Calculated properties

Formula, Symmetry, Case, Functional, Remark, Result
HfZrSnS6, "P312, no. 149", constrained to the HfZrSnSe6 lattice, r2SCAN+D3(BJ), -, mean nearest-neighbour distance 2.588 angstrom; avg. NN distance at the S site (3 neighbors) 2.597 angstrom
PbHg2TeSSe, P21, on the lattice of CdHg2TeSSe, DFT (PBEsol), doubtful, mean nearest-neighbour distance 2.571 angstrom
3R-WS2, "R3m, no. 160", [1-100]–[11-20] shear strain: +4.5%, r2SCAN+D3(BJ), -, mean nearest-neighbour distance 2.387 angstrom; shortest W–X distance (X in the first shell) 2.387 angstrom; maximum first-shell W–neighbour separation r_max 2.424 angstrom
LiSnAs, P3m1, -, r2SCAN+rVV10, doubtful: two programs disagree under rev-vdW-DF2, mean nearest-neighbour distance 2.687 angstrom
delafossite PtCoO2, -, [0001]–[11-20] shear strain: +0.75%, DFT (r2SCAN), -, mean nearest-neighbour distance 1.920 angstrom; shortest Co–X distance (X in the first shell) 1.893 angstrom; maximum first-shell Co–neighbour separation r_max 1.896 angstrom
NaBeSb, "P4/nmm, no. 129", constrained to the NaBeAs lattice, DFT (r2SCAN), -, mean nearest-neighbour distance 2.594 angstrom; avg. NN distance at the Sb site (4 neighbors) 2.441 angstrom
Ti4VC4, "I4/m, no. 87", constrained to the Ti4HfC4 lattice, DFT (r2SCAN), -, mean nearest-neighbour distance 2.074 angstrom; avg. NN distance at the V site (4 neighbors) 2.140 angstrom
TiTaMo2O6, "R3, no. 146", constrained to the TiVMo2O6 lattice, DFT (r2SCAN), -, mean nearest-neighbour distance 2.011 angstrom; avg. NN distance at the Ta site (6 neighbors) 2.095 angstrom
CsInBr3, "Imm2, no. 44", "-4.5% equibiaxial strain in (001), other strain components zero", DFT (r2SCAN), -, mean nearest-neighbour distance 2.770 angstrom; shortest Cs–X distance (X in the first shell) 3.551 angstrom; maximum first-shell Cs–neighbour separation r_max 3.774 angstrom
HfWRuC, P-6m2, on the lattice of TiWRuC, DFT (r2SCAN), -, mean nearest-neighbour distance 2.254 angstrom; avg. NN distance at the Hf site (3 neighbors) 2.184 angstrom
ZnTe, "P6422, no. 181", [0001]–[1-100] shear strain: +6.75%, hybrid DFT (HSE06), -, mean nearest-neighbour distance 2.657 angstrom; shortest Zn–X distance (X in the first shell) 2.645 angstrom; maximum first-shell Zn–neighbour separation r_max 2.755 angstrom
Cs3KAuI2Cl, Pm, on the lattice of Cs3RbAuI2Cl, DFT (r2SCAN), -, mean nearest-neighbour distance 3.557 angstrom; avg. NN distance at the K site (6 neighbors) 3.570 angstrom
L12 Fe3Ge, -, "-3% strain along [111], no Poisson relaxation", DFT (r2SCAN), -, mean nearest-neighbour distance 2.541 angstrom; shortest Ge–X distance (X in the first shell) 2.541 angstrom; maximum first-shell Ge–neighbour separation r_max 2.592 angstrom
La2AlSi2, "Immm, no. 71", constrained to the La2InSi2 lattice, DFT (r2SCAN), -, mean nearest-neighbour distance 2.855 angstrom; avg. NN distance at the Al site (4 neighbors) 2.866 angstrom
corundum-type Ga2O3, -, "+3% equibiaxial strain in (10-10), other strain components zero", DFT (r2SCAN), -, mean nearest-neighbour distance 1.958 angstrom; shortest Ga–X distance (X in the first shell) 1.953 angstrom; maximum first-shell Ga–neighbour separation r_max 2.144 angstrom
Na2MgSiTe4, "I-42m, no. 121", constrained to the Na2MgSiSe4 lattice, hybrid DFT (HSE06), -, mean nearest-neighbour distance 2.674 angstrom; first-shell ⟨d⟩ at the Te site 2.488 angstrom
AgInSn, "R-3m, no. 166", constrained to the AgAuSn lattice, DFT (r2SCAN), -, mean nearest-neighbour distance 2.788 angstrom; avg. NN distance at the In site (11 neighbors) 3.039 angstrom
Na2CdSnS4, "I-4, no. 82", [110]–[001] shear strain: +2.25%, DFT (r2SCAN), -, mean nearest-neighbour distance 2.512 angstrom; shortest Na–X distance (X in the first shell) 2.726 angstrom; maximum first-shell Na–neighbour separation r_max 2.834 angstrom
Ta2TiNb3, R-3m, on the lattice of Ta2Nb3V, DFT (r2SCAN), -, mean nearest-neighbour distance 2.777 angstrom; avg. NN distance at the Ti site (6 neighbors) 2.630 angstrom
YMoN3, "Ama2, no. 40", "+1.5% equibiaxial strain in (010), other strain components zero", DFT (r2SCAN), -, mean nearest-neighbour distance 1.953 angstrom; shortest N–X distance (X in the first shell) 1.781 angstrom; maximum first-shell N–neighbour separation r_max 2.142 angstrom
V2Tl, "I4/mmm, no. 139", constrained to the Nb2Tl lattice, DFT (r2SCAN), -, mean nearest-neighbour distance 2.766 angstrom; avg. NN distance at the V site (9 neighbors) 2.903 angstrom
RhB, "P-6m2, no. 187", -, DFT (r2SCAN), -, mean nearest-neighbour distance 2.188 angstrom; unit cell dimension a 2.969 angstrom; cell length c 2.718 angstrom; avg. NN distance at the Rh site (6 neighbors) 2.188 angstrom
alpha-Ta2C, "P-3m1, no. 164", [11-20]–[1-100] shear strain: +1.2%, DFT (r2SCAN), -, mean nearest-neighbour distance 2.182 angstrom; shortest C–X distance (X in the first shell) 2.182 angstrom; maximum first-shell C–neighbour separation r_max 2.197 angstrom
YZrSn, P4/nmm, on the lattice of YZrBi, DFT (r2SCAN), -, mean nearest-neighbour distance 3.118 angstrom; avg. NN distance at the Sn site (9 neighbors) 3.154 angstrom
Ru5PdSi4, P4/mmm, on the lattice of Ru5GeSi4, DFT (r2SCAN), -, mean nearest-neighbour distance 2.489 angstrom; avg. NN distance at the Pd site (8 neighbors) 2.720 angstrom
HfW2TiO8, "Imm2, no. 44", constrained to the HfZr2TiO8 lattice, DFT (r2SCAN), -, mean nearest-neighbour distance 1.999 angstrom; avg. NN distance at the W site (6 neighbors) 2.026 angstrom
PtAgCu3, "R3m, no. 160", constrained to the NiAgCu3 lattice, DFT (r2SCAN), -, mean nearest-neighbour distance 2.507 angstrom; avg. NN distance at the Pt site (12 neighbors) 2.674 angstrom
CdCu, "P-6m2, no. 187", -, DFT (r2SCAN), doubtful, mean nearest-neighbour distance 2.763 angstrom; avg. NN distance at the Cd site (12 neighbors) 2.840 angstrom
YBr2Cl, "P1, no. 1", constrained to the ScBr2Cl lattice, r2SCAN+D3(BJ), -, mean nearest-neighbour distance 2.681 angstrom; avg. NN distance at the Y site (6 neighbors) 2.708 angstrom
Zr4PdAg, "Cmmm, no. 65", constrained to the Zr4PdCu lattice, DFT (r2SCAN), -, mean nearest-neighbour distance 2.914 angstrom; avg. NN distance at the Ag site (12 neighbors) 3.021 angstrom
AgCu, "Pm-3m, no. 221", constrained to the PdCu lattice, DFT (r2SCAN), -, mean nearest-neighbour distance 2.584 angstrom; avg. NN distance at the Ag site (8 neighbors) 2.584 angstrom
NbRhNi, I4mm, on the lattice of NbRhAu, DFT (r2SCAN), -, mean nearest-neighbour distance 2.721 angstrom; avg. NN distance at the Ni site (10 neighbors) 2.812 angstrom